Simulation summary

Q: What does r2SCAN+rVV10 give for the band of the Hf-N stretch of NH2 bonded to Hf (one mode per cell) at the reacting site after the step N-Hf(NH2)(NMe2)2* + NH3 → N-Hf(NH2)2(NMe2)* + HNMe2 (earlier: Hf(NMe2)4 binds at N-H and loses NMe2 as HNMe2, then NH3 replaces the grafted group's NMe2 with NH2, releasing HNMe2) on β-phase Si<sub>3</sub>N<sub>4</sub> (0001) surface with areal densities of 6.0 NH<sub>2</sub>/nm² and 6.0 NH/nm² (1.5 nm² surface cell) (remark: not checked against measurements; the product may have lower forms; less sure, as it couples to atoms that were held)?
A: The per-cell infrared absorption intensity for light polarized normal to the surface is 0.8 km/mol.

Task: estimate the r2SCAN result for Br at the Σ5 (210)[001] symmetric tilt grain boundary in bcc Mo (substituting on the most compressed Mo site, one solute atom per 0.89 nm²) (remark: this method missed its lab check).
Answer: segregation energy relative to a substitutional site in bulk Mo (negative = favorable segregation) -0.68 eV

Q: What does HSE06 give for Ti on B's site in BN [F-43m] (charge 0, spin 1/2, about D2d symmetry, nucleus: B with 4 N at 1.56 Å, 3.62 Å from the atom with the most spin, mean of 2 alike) (remark: in a test radical the isotropic part was over 25% off the all-electron value)?
A: The isotropic ¹¹B hyperfine coupling constant is 0.00 MHz and the axial part b of the boron-11 hyperfine tensor (where A∥ = a + 2b) is 0.51 MHz.

Q: What does r2SCAN give for an O atom (bonded to 1 In, 2 Ga and 1 Zn; 3.36 Å from the defect) at an O vacancy holding one H (charge -1; as H on metal; the missing O was bonded to 1 In and 2 Zn; nearest metals Zn at 1.7 Å, Zn at 1.9 Å, In at 2.3 Å, Ga at 3.3 Å and Ga at 3.7 Å) in amorphous In-Ga-Zn oxide (In:Ga:Zn = 1:2:1) (remark: such values missed their lab check; a learned potential made the glass; metals trap two of the electrons, and in HSE06 such forms are almost never as stable as charge +1)?
A: The ¹⁷O quadrupolar coupling constant C_Q is 2.27 MHz and the quadrupole asymmetry parameter η is 0.42.

Q: What does HISS give for an ordinary Ge–Ge bond with 2 extra H atoms near the interface of GeO<sub>2</sub> with Ge(001) (1.1 angstroms inside the germanium from interface 1) (remark: one site in one model; a metastable level in HSE06; the passivant doesn't stay bonded at the defect; its depth differs with its charge; the same calculation in HSE06 missed its lab check)?
A: The ε(+2/+1) − E<sub>VBM</sub>, Ge is 0.69 eV.

Q: What does rev-vdW-DF2 give for CuI adsorbed on η2-CuAl(001) terminated by Al and Cu (axes b < c < a)?
A: The minimum Cu-Cu bond length between adsorbate and surface is 2.46 angstrom, the closest Cu(ads)–Al(surf) contact is 2.48 angstrom, the closest I(ads)–Al(surf) contact is 2.79 angstrom and the copper–iodine bond length in the adsorbate is 2.51 angstrom.

Task: estimate the HSE06 on r2SCAN geometries result for an O atom (neighbours Ga at 1.82 Å (which has 3 O), Zn at 2.06 Å (5 O), In at 2.10 Å (5 O); 3.1 Å from the defect) at an O vacancy holding one H (charge 0; as H on metal; the missing O was bonded to 1 In, 2 Ga and 1 Zn; nearest metals Zn at 1.7 Å, Ga at 1.9 Å, Ga at 2.3 Å, In at 2.7 Å and Ga at 3.2 Å) in amorphous In-Ga-Zn oxide (In:Ga:Zn = 1:3:6) (remark: a learned potential made the glass; it may ionize in a larger cell; this form is never the stable one in HSE06).
Answer: s-orbital spin population in the atom's PAW sphere 0.008 electrons and p spin population ρ<sub>p</sub> inside the atom's PAW sphere 0.046 electrons

Task: estimate the PW6B95-D3(BJ)//ωB97X-D3(BJ) result for the reaction of InCl₂F with HF to form InClF₂ and HCl in the gas phase.
Answer: 298 K reaction enthalpy 58.3 kJ/mol

Q: What does r2SCAN give for substitutional Cu on the Al site at the Al-core 30° Shockley partial in AlP (aluminium phosphide) [F-43m] (Burgers vector 1/6⟨112⟩, line along ⟨110⟩, glide plane (111), core structure: glide set, with its core atoms paired along the line, one defect per 15.5 Å of line) (remark: this method missed its lab check in Si)?
A: The dislocation binding energy (positive = attractive), E<sub>F</sub> at 55% of the gap above the VBM, charge 0 at the core and -1 in the bulk is 1.87 eV and the defect–dislocation binding energy for q = 0, positive for attraction is 2.39 eV.

Task: estimate the r2SCAN molecular dynamics result for a recoiling S atom in WS2 (2H polytype, bonded to 3 W, 150-atom cell at 0 K, at r2SCAN+rVV10's lattice, kicked along [-1 0.24 0.76 0.03], 38° from pointing at a bonded neighbour, on a line that passes 0.9 Å from the S atom 3.0 Å ahead) (remark: not checked against measurements).
Answer: E<sub>stored</sub> (relaxed defects, E<sub>PKA</sub> = 20.6 eV) 7.16 eV

Task: estimate the RPBE//rev-vdW-DF2 result for the elementary step Rh(1,3-cyclohexadiene)* → Rh(cyclo[CH<sub>2</sub>CHCHCHCHCH])* + H* over Rh(100) (chd: 1,3-cyclohexadiene) (remark: this method puts whole depositions too far uphill; a bond is so stretched that an adsorbate may be little more than its pieces).
Answer: reaction energy for separately adsorbed reactants and products -0.19 eV

Q: What does r2SCAN+rVV10 give for the reaction Al(CH3)3(g) → Al(CH3)2* + CH3* (dissociative adsorption; Al(CH3)2 goes to the As atom and CH3 to the In atom) at a threefold atom at the trench's edge and the dimer atom that it bears (bare In and bare As) on clean InAs(001)-β2(2×4) (2.96 nm² cell) (remark: not checked against measurements)?
A: The adsorption energy prior to reaction, negative for binding is -1.01 eV and the reaction energy relative to the separated reactants is -0.91 eV.

Task: estimate the r2SCAN+rVV10 with HSE06 band edges result for carbon in an interstitial position in ordered Ga<sub>0.5</sub>Al<sub>0.5</sub>Sb [P-4m2] (alloy with ordered site occupancies, growth conditions best suited to forming the defect, μ_C − μ_C(elemental) = 0 eV) (remark: a lower state may be missing; the defect may not keep this charge in a larger cell; not checked against measurements).
Answer: formation energy in the +2 charge state with the Fermi level at the valence band maximum 4.18 eV

Task: estimate the r2SCAN result for nickel in an interstitial position in rhombohedral lanthanum aluminum oxide.
Answer: d<sub>min</sub>(Ni–O), q = +3 1.79 angstrom, d<sub>min</sub>(Ni–O), q = +2 1.84 angstrom, d<sub>min</sub>(Ni–O), q = +1 1.95 angstrom and d<sub>min</sub>(Ni–O), q = 0 1.93 angstrom

Task: estimate the r2SCAN ΔSCF on r2SCAN+rVV10 geometries result for a surface S atom (bonded to H and Zn, and to Mo of the adsorbate; accepting an H bond from S, donating an H bond to S; 0.1 Å below the adsorbate-free surface's top heavy atom) beside intact adsorbed MoO2Cl2 on zinc-blende ZnS(110) with one H<sub>2</sub>S per top-layer Zn, one third dissociated to SH + H (θ = 0.82 nm⁻²) (remark: its lab check passed, but had no case like this; the surface is metastable, as it has a lower form).
Answer: S 2p3/2 binding energy (referenced to the vacuum level of the adsorbate-free surface, calibrated to one measured line) 167.25 eV, S 2p3/2 relative binding energy (substrate line set to zero) 0.88 eV, initial-state component of the S 2p3/2 binding energy shift with respect to the substrate line 0.39 eV and relaxation contribution to the S 2p3/2 chemical shift with respect to the substrate peak 0.49 eV

Task: estimate the TASK result for an N vacancy near the interface of SiO2 on Si3N4 (model 2) (6.3 Å into the amorphous Si3N4 from interface 2, at a site bonded to 3 Si) (remark: one site in one model; a metastable level in HSE06; the defect moves or rebonds away from this site; not converged with the cell's size; the same calculation in HSE06 missed its lab check).
Answer: -1/-2 CTL referenced to the VBM of amorphous Si<sub>3</sub>N<sub>4</sub> 3.47 eV

Task: estimate the harmonic transition-state theory on rev-vdW-DF2 result for *Hf(NH<sub>2</sub>)Br<sub>2</sub> → *Hf(NH<sub>2</sub>)Br + *Br on the Hf/N-terminated HfN(100) facet (remark: this method missed its lab check on barriers).
Answer: log10(k<sub>f</sub>/s⁻¹) at 200 °C 10.3, log10(k<sub>f</sub>/s⁻¹) at 300 °C 10.7, log10(k<sub>f</sub>/s⁻¹) at 400 °C 10.9 and log10 of the backward rate constant in site⁻¹ s⁻¹ at 300 °C and unit coverages 9.7

Task: estimate the r2SCAN+rVV10 result for the band of the O-H stretch of weakly hydrogen-bonded OH bonded to Si (3 modes per cell) at the reacting site after the step O-SiMe3* + SiCl4 → O-SiCl3* + SiMe3Cl (earlier: SiMe3(NMe2) binds at O-H and loses NMe2 as HNMe2) on α-cristobalite SiO<sub>2</sub>(101) surface with 4.9 single silanol groups per nm² (1.6 nm² surface cell) (remark: such values missed their lab check in r2SCAN+rVV10; the product may have lower forms).
Answer: harmonic vibrational frequency (intensity-weighted average) 3760 cm-1 and harmonic wavenumber with deuterium substituted for hydrogen 2739 cm-1

Task: estimate the rev-vdW-DF2 result for the band of the Hf-O stretch of O bonded to Hf and Si (one mode per cell) at the reacting site after the step O-H* + SiMe3Cl → O-SiMe3* + HCl on hydroxylated m-HfO<sub>2</sub>(-111) with 2.3 terminal and 2.3 bridging OH groups per nm² (1.3 nm² surface cell) (remark: such values missed their lab check in r2SCAN+rVV10; the product may have lower forms; less sure, as it couples to atoms that were held).
Answer: harmonic frequency 408 cm-1

Task: estimate the r2SCAN-D4//ωB97X-D3(BJ) result for the gas-phase dissociative electron attachment e⁻ + Mg(EtCp)F → MgF + EtCp⁻ (remark: not checked against measurements).
Answer: thermodynamic threshold (T = 0 K) 1.70 eV

Task: estimate the HSE06 on r2SCAN geometries result for c-Ge (Fd-3m) at a substitutional Se doping level of 6.8×10²⁰ cm⁻³ (atomic fraction 1.56%) (periodic charge-neutral doping, pristine r2SCAN lattice constants, SOC not included, using the L-valley conduction band edge) (remark: not checked against measurements; its carriers are neither clearly free nor bound; the conduction band edge is ill-defined).
Answer: shift of the lowest split CBM level upon doping -0.801 eV, spectral weight of the lowest level of the split conduction band edge 13 %, ΔE<sub>C</sub> on doping, 2nd-lowest sublevel of the split edge -0.048 eV and spectral weight of the second-lowest level of the split conduction band edge 74 %

Task: estimate the r2SCAN on HSE06 geometries result for rhodium in an interstitial position in 4H-carborundum [P6<sub>3</sub>mc] (4H polytype, charge +1, spin 1, about C3v symmetry, nucleus: C with 4 Si at 1.88 to 1.90 Å, 5.0 Å from the atom with the most spin, mean of 6 alike) (remark: the ground state is unsure; in a test radical the isotropic part was over 25% off the all-electron value).
Answer: isotropic ¹³C hyperfine coupling constant 3.76 MHz and ¹³C anisotropic hyperfine parameter b (A∥ = a + 2b) 0.29 MHz

Q: What does ωB97M-V/C-PCM//B3LYP-D4 give for F⁻-induced Si–Si bond scission in the silicon model cluster SiF<sub>3</sub>–SiH<sub>2</sub>OH in water (plus 3 explicit H2O, etchant conc. 1 M, proceeding associatively) (remark: this method missed its lab check; the change with temperature is unreliable)?
A: The common logarithm of the transition-state theory (TST) rate per bond per second in 1 molar etchant at 80 °C is 1.2.

Q: What does binary-encounter-Bethe (BEB) theory on G0W0 levels//ωB97X-D3(BJ) give for gaseous InH2 (name: indium dihydride) (remark: not checked against measurements)?
A: The total electron-impact ionization cross section at 8 eV is 0.0615 Å², the total electron-impact ionization cross section at 10 eV is 0.431 Å², the total electron-impact ionization cross section at 12 eV is 0.967 Å², the total electron-impact ionization cross section at 15 eV is 1.85 Å², the total electron-impact ionization cross section at 20 eV is 3.12 Å² and the total electron-impact ionization cross section at 30 eV is 4.56 Å².

Q: What does optB86b-vdW on r2SCAN geometries give for Si on C's site in ZrC [Fm-3m] (rich limits set by the pure elements or spontaneous vacancies, ignoring other compounds) (remark: not checked against measurements)?
A: The defect formation energy of dissolved Si, Zr-rich chemical potentials, bulk Si reference is 1.38 eV and the defect formation energy of dissolved Si, C-rich chemical potentials, bulk Si reference is 2.57 eV.

Task: estimate the HISS result for an O vacancy near the amorphous SiO<sub>2</sub>/β-Ga<sub>2</sub>O<sub>3</sub>(-201) interface (0.9 Å into the β-Ga2O3 from interface 2, at a site bonded to 3 Ga, Fermi level at the VBM of β-Ga2O3, against O2 molecules) (remark: one site in one model; not converged with the cell's size; not checked against measurements).
Answer: ΔH<sub>f</sub> (q = +2) -1.66 eV

Q: What does r2SCAN give for vacancy-assisted diffusion of substitutional iron on yttrium sites in cubic yttrium(III) oxide (path: the lowest for long-range travel, charge -3) (remark: a rival form or path lies close; the supercell may bias an open shell's anisotropy; not checked against measurements)?
A: The rate of change of the diffusion barrier with equibiaxial tensile strain in the (001) plane, lowest value over orientations is -84 meV/%, the dE_m/dε for in-plane biaxial strain, (001) plane (ε > 0 in tension, max. over orientations) is 183 meV/%, the lower limit over orientations of the slope of hopping barrier versus tensile strain, uniaxial loading along [110] is -98 meV/% and the upper limit over orientations of the slope of hopping barrier versus tensile strain, uniaxial loading along [110] is 108 meV/%.

Q: What does HSE06 give for a Ge vacancy near the SiO<sub>2</sub>/strained Si<sub>0.75</sub>Ge<sub>0.25</sub>(110) interface (in-plane lattice parameter of Si) (2.9 Å into Si<sub>0.75</sub>Ge<sub>0.25</sub> from interface 1, local environment 1 Ge + 3 Si) (remark: one site in one model; one charge is only metastable; the defect moves or rebonds away from this site; a nearby site is lower; a lower state of another sort isn't counted; not converged with the cell's size; this method missed its lab check)?
A: The +2/+1 trap level above the Si<sub>0.75</sub>Ge<sub>0.25</sub> valence band edge is -0.11 eV, the conduction band minimum of Si<sub>0.75</sub>Ge<sub>0.25</sub> minus the (+2/+1) charge transition level is 1.01 eV, the +2/+1 CTL referenced to the VBM of amorphous SiO<sub>2</sub> is 3.70 eV and the E<sub>CBM</sub>(a-SiO<sub>2</sub>) − ε(+2/+1) is 3.77 eV.

Task: estimate the transition-state theory with Eckart tunneling on CCSD(T)//ωB97X-D3(BJ) result for the formation of WO(OH)(SH)Cl<sub>2</sub> from WO<sub>2</sub>Cl<sub>2</sub> and H<sub>2</sub>S via gas-phase addition (remark: not checked against measurements; may be far slower at low pressure; its basis overbinds saddles with such heavy atoms, so the barrier is probably too low).
Answer: log10 k at 100 °C (high-pressure limit, k in cm³ molecule⁻¹ s⁻¹) -23.7, log10 k at 200 °C (high-pressure limit, k in cm³ molecule⁻¹ s⁻¹) -21.7, log10 k at 300 °C (high-pressure limit, k in cm³ molecule⁻¹ s⁻¹) -20.3 and log10 k at 400 °C (high-pressure limit, k in cm³ molecule⁻¹ s⁻¹) -19.3

Q: What does r2SCAN give for Si:Mn (Fd-3m, 3.12 at.% substitutional, N_Mn = 1.5×10²¹ cm⁻³) (without spin-orbit coupling, periodic arrangement of neutral dopant atoms, undoped bulk r2SCAN cell dimensions) (remark: not checked against measurements; its carriers are neither clearly free nor bound; the valence band edge is ill-defined)?
A: The mean energy of the minority-spin Mn d level in the conduction band relative to the VBM is 1.68 eV, the minority-spin Mn d resonant band minimum in the conduction band relative to the VBM is 0.75 eV, the top of the minority-spin Mn d-derived conduction-band states, measured from the valence band maximum is 3.13 eV, the electron occupancy of the spin-down (minority) Mn d level in the conduction band is 0.0 % and the on-site Mn contribution to the minority-channel Mn d state in the conduction band is 57 %.

Q: What does LAK on r2SCAN geometries give for an H atom (neighbours Ga at 1.58 Å (which has 4 O), Zn at 2.09 Å (4 O); nearest O at 2.66 and 2.70 Å) at an O vacancy with one H 3.6 Å away (charge 0; as H on metal; the missing O was bonded to 1 Ga and 3 Zn; the metals nearest to the vacant site are Zn at 1.4 Å, Ga at 1.8 Å, Ga at 3.2 Å, Zn at 3.4 Å and Ga at 3.6 Å) in In-Ga-Zn oxide (amorphous, 1:3:2 metal atomic ratio) (remark: not checked against measurements; a learned potential made the glass; this form is never the stable one in HSE06)?
A: The ¹H isotropic hyperfine parameter a is 1.2 MHz, the ¹H hyperfine coupling tensor principal component (smallest in magnitude) is 0.3 MHz, the ¹H hyperfine coupling tensor principal component (intermediate in magnitude) is 0.4 MHz and the A<sub>max</sub>(¹H) (hyperfine principal value of largest magnitude) is 2.8 MHz.

Q: What does r2SCAN+rVV10//rev-vdW-DF2 give for the Ti(CH<sub>3</sub>)Cl<sub>3</sub>* → Ti(CH<sub>2</sub>)Cl<sub>3</sub>* + H* step on Al-terminated Al<sub>3</sub>Ti(110) at a C<sub>2</sub>H<sub>5</sub> precoverage of 5.7 nm⁻² (supercell area of 1.4 nm²) (remark: the same calculation in rev-vdW-DF2 missed its lab check on clean surfaces' barriers; the layer rearranges into a higher form than its reference, and a lower one may exist; a lower path may have been missed)?
A: The transition-state energy relative to the gas-phase reactant is 1.56 eV.